* non-crystalline InGaZnO₄ formed by cooling at 270 kelvin per picosecond, Zn atom (bonded to 4 O and 1 H; to 4 O without the defect; 1.79 Å from the defect) at interstitial H (charge -1; as H on metal; nearest metals Zn at 1.6 Å, Zn at 1.8 Å, In at 2.7 Å, Zn at 3.2 Å and Zn at 3.6 Å): r2SCAN (remark: such values missed their lab check; a learned potential made the glass; the structure isn't a minimum in HSE06; usually not the lowest form at this charge) ⁶⁷Zn quadrupole coupling constant (C_Q) 17.3 MHz, EFG asymmetry parameter η 0.64